Calculated properties

With the study of a defect (r2SCAN+rVV10, against HSE06's band edges), we obtain for a Pt$_{Al}$ center in GaAl$_3$Sb$_4$ (P-43m, no. 215) an E$_f$(defect) at E$_F$ = (E$_V$ + E$_C$)/2 for the most favorable chemical potentials of 2.86 eV.
With the study of a defect (r2SCAN, against HSE06's band edges), we obtain for a Si$_{P}$ center in tetragonal CdP$_2$ an E$_f$(defect) at E$_F$ = (E$_V$ + E$_C$)/2 for the most favorable chemical potentials of 1.18 eV.
Calculations on a Cu$_{i}$ center in Cu$_2$GeO$_3$ (Cc, no. 9) with the study of a defect (r2SCAN, against HSE06's band edges) yield an E$_f$(defect) at E$_F$ = (E$_V$ + E$_C$)/2 for the most favorable chemical potentials of 1.09 eV and an interstitial formation energy at mid-gap (elemental reference) of 1.09 eV.
Calculations on interstitial Na in Lu2TiO5 (Cmcm) with the study of a defect (r2SCAN, against HSE06's band edges, with one trapped carrier's self-interaction removed) yield an E$_f$(defect) at E$_F$ = (E$_V$ + E$_C$)/2 for the most favorable chemical potentials of -1.26 eV and an interstitial formation energy at mid-gap (elemental reference) of -2.00 eV.
Calculations on a Cl$_{i}$ center in Mg$_5$ZnN$_4$ (Pmmn, no. 59) with the study of a defect (r2SCAN, against HSE06's band edges, with one trapped carrier's self-interaction removed) yield an E$_f$(defect) at E$_F$ = (E$_V$ + E$_C$)/2 for the most favorable chemical potentials of 3.89 eV and an interstitial formation energy at mid-gap (elemental reference) of 1.27 eV.
With the study of a defect (r2SCAN, against HSE06's band edges), we obtain for an Al$_{i}$ center in monoclinic Lu$_2$O$_3$ (C2/m, no. 12) an E$_f$(defect) at E$_F$ = (E$_V$ + E$_C$)/2 for the most favorable chemical potentials of 0.64 eV and an interstitial formation energy at mid-gap (elemental reference) of 0.45 eV.
Calculations on B on Ge's site in MgGeAs2 (I-42d) with the study of a defect (r2SCAN, against HSE06's band edges, with one trapped carrier's self-interaction removed) yield an E$_f$(defect) at E$_F$ = (E$_V$ + E$_C$)/2 for the most favorable chemical potentials of 1.25 eV.
Calculations on a Kr$_{i}$ center in MgZrO$_3$ (R3c, no. 161) with the study of a defect (r2SCAN, against HSE06's band edges) yield an E$_f$(defect) at E$_F$ = (E$_V$ + E$_C$)/2 for the most favorable chemical potentials of 8.49 eV and an interstitial formation energy at mid-gap (elemental reference) of 8.49 eV.
Calculations on a Ge$_{P}$ center in BeSiAsP (Cc, no. 9) with the study of a defect (r2SCAN, against HSE06's band edges) yield an E$_f$(defect) at E$_F$ = (E$_V$ + E$_C$)/2 for the most favorable chemical potentials of 1.08 eV.
With the study of a defect (r2SCAN, against HSE06's band edges), we obtain for a Ga$_{Si}$ center in 24R-SiC (R3m, no. 160) an E$_f$(defect) at E$_F$ = (E$_V$ + E$_C$)/2 for the most favorable chemical potentials of 1.45 eV.
With the study of a defect (r2SCAN+rVV10, against HSE06's band edges), we obtain for interstitial Co in W2NCl9 (P21/c) an E$_f$(defect) at E$_F$ = (E$_V$ + E$_C$)/2 for the most favorable chemical potentials of -0.22 eV and an interstitial formation energy at mid-gap (elemental reference) of -1.55 eV.
Calculations on a Ge$_{V}$ center in V$_2$O$_5$ (Pnma, no. 62) with the study of a defect (r2SCAN+rVV10, against HSE06's band edges) yield an E$_f$(defect) at E$_F$ = (E$_V$ + E$_C$)/2 for the most favorable chemical potentials of 2.28 eV.
With the study of a defect (r2SCAN+rVV10, against HSE06's band edges), we obtain for a Zn$_{i}$ center in Ag$_2$HgGeTe$_2$S$_2$ (C2, no. 5) an E$_f$(defect) at E$_F$ = (E$_V$ + E$_C$)/2 for the most favorable chemical potentials of 1.25 eV and an interstitial formation energy at mid-gap (elemental reference) of -0.10 eV.
Calculations on Si on S's site in ZnBeS2 (R3m) with the study of a defect (r2SCAN, against HSE06's band edges) yield an E$_f$(defect) at E$_F$ = (E$_V$ + E$_C$)/2 for the most favorable chemical potentials of 3.26 eV and an E$_{form}$ (lowest-energy defect site, midgap E$_F$, growth conditions favouring the defect) of 3.26 eV.
With the study of a defect (r2SCAN, against HSE06's band edges), we obtain for a Bi$_{Si}$ center in Zn$_2$SiO$_4$ (Pbca, no. 61) an E$_f$(defect) at E$_F$ = (E$_V$ + E$_C$)/2 for the most favorable chemical potentials of 2.93 eV.
Calculations on a B$_{C}$ center in perfluoropentacene (C$_{22}$F$_{14}$) with the study of a defect (r2SCAN+rVV10, against HSE06's band edges) yield an E$_f$(defect) at E$_F$ = (E$_V$ + E$_C$)/2 for the most favorable chemical potentials of 2.05 eV.
Calculations on interstitial Co in monoclinic LaTaO4 (P21/c) with the study of a defect (r2SCAN, against HSE06's band edges) yield an E$_f$(defect) at E$_F$ = (E$_V$ + E$_C$)/2 for the most favorable chemical potentials of 0.85 eV and a Co_i formation energy (E$_F$ at midgap, elemental Co reference) of 0.85 eV.
Calculations on a Be$_{i}$ center in BiNbO$_4$ (Pnna, no. 52) with the study of a defect (r2SCAN, against HSE06's band edges) yield an E$_f$(defect) at E$_F$ = (E$_V$ + E$_C$)/2 for the most favorable chemical potentials of 0.01 eV and an interstitial formation energy at mid-gap (elemental reference) of -3.47 eV.
With the study of a defect (r2SCAN+rVV10, against HSE06's band edges, with one trapped carrier's self-interaction removed), we obtain for a Va$_{K}$ center in cubic antiperovskite K$_3$OI an E$_f$(defect) at E$_F$ = (E$_V$ + E$_C$)/2 for the most favorable chemical potentials of 0.62 eV.
Calculations on a P substitutional on Te in Ag₂MgSiTe₄ (I-42m, no. 121) with the study of a defect (r2SCAN+rVV10, against HSE06's band edges) yield an E$_f$(defect) at E$_F$ = (E$_V$ + E$_C$)/2 for the most favorable chemical potentials of 0.78 eV.
Calculations on a P$_{S}$ center in RbSmS$_2$ (R-3m, no. 166) with the study of a defect (r2SCAN+rVV10, against HSE06's band edges) yield an E$_f$(defect) at E$_F$ = (E$_V$ + E$_C$)/2 for the most favorable chemical potentials of 1.40 eV.
With the study of a defect (r2SCAN, against HSE06's band edges), we obtain for a S$_{i}$ center in Ca$_3$Si$_2$O$_7$ (P2$_1$/c, no. 14) an E$_f$(defect) at E$_F$ = (E$_V$ + E$_C$)/2 for the most favorable chemical potentials of 2.69 eV and an interstitial formation energy at mid-gap (elemental reference) of 2.34 eV.
With the study of a defect (r2SCAN+rVV10, against HSE06's band edges), we obtain for a Na$_{Hg}$ center in cinnabar (HgS) an E$_f$(defect) at E$_F$ = (E$_V$ + E$_C$)/2 for the most favorable chemical potentials of 0.33 eV.
With the study of a defect (r2SCAN, against HSE06's band edges), we obtain for a P$_{O}$ center in BaTe$_2$O$_6$ (Cmcm, no. 63) an E$_f$(defect) at E$_F$ = (E$_V$ + E$_C$)/2 for the most favorable chemical potentials of 5.80 eV.
Calculations on interstitial Be in orthorhombic ZnGeN2 (Pna21) with the study of a defect (r2SCAN, against HSE06's band edges) yield an E$_f$(defect) at E$_F$ = (E$_V$ + E$_C$)/2 for the most favorable chemical potentials of 2.78 eV and an interstitial formation energy at mid-gap (elemental reference) of 1.07 eV.
Calculations on Ca on Sn's site in ZrSnO4 (Cmmm) with the study of a defect (r2SCAN, against HSE06's band edges, with one trapped carrier's self-interaction removed) yield an E$_f$(defect) at E$_F$ = (E$_V$ + E$_C$)/2 for the most favorable chemical potentials of 1.90 eV.
Calculations on Ag on Ca's site in Ca2Ga2O5 (Ima2) with the study of a defect (r2SCAN, against HSE06's band edges) yield an E$_f$(defect) at E$_F$ = (E$_V$ + E$_C$)/2 for the most favorable chemical potentials of 1.14 eV and an E$_{form}$ (lowest-energy defect site, midgap E$_F$, growth conditions favouring the defect) of 1.14 eV.
Calculations on a Na$_{Hg}$ center in Mg$_3$HgS$_4$ (P-43m, no. 215) with the study of a defect (r2SCAN, against HSE06's band edges, with one trapped carrier's self-interaction removed) yield an E$_f$(defect) at E$_F$ = (E$_V$ + E$_C$)/2 for the most favorable chemical potentials of 0.75 eV.
Calculations on a Pd$_{Ti}$ center in monoclinic La$_2$Ti$_2$O$_7$ with the study of a defect (r2SCAN, against HSE06's band edges) yield an E$_f$(defect) at E$_F$ = (E$_V$ + E$_C$)/2 for the most favorable chemical potentials of 0.90 eV.
With the study of a defect (r2SCAN+rVV10, against HSE06's band edges), we obtain for a N interstitial defect in Rb₂US₄ (I4/mmm, no. 139) an E$_f$(defect) at E$_F$ = (E$_V$ + E$_C$)/2 for the most favorable chemical potentials of 2.80 eV and an interstitial formation energy at mid-gap (elemental reference) of 1.77 eV.
With the study of a defect (r2SCAN+rVV10, against HSE06's band edges), we obtain for a vanadium-for-Sb substitution in Sb$_2$Te$_3$ (R-3m, no. 166) an E$_f$(defect) at E$_F$ = (E$_V$ + E$_C$)/2 for the most favorable chemical potentials of 0.03 eV and an E$_{form}$ (lowest-energy defect site, midgap E$_F$, growth conditions favouring the defect) of 0.03 eV.
With the study of a defect (r2SCAN+rVV10, against HSE06's band edges), we obtain for a Li$_{i}$ center in Ga$_2$BiP (I-42d, no. 122) an E$_f$(defect) at E$_F$ = (E$_V$ + E$_C$)/2 for the most favorable chemical potentials of 0.58 eV and an interstitial formation energy at mid-gap (elemental reference) of -0.42 eV.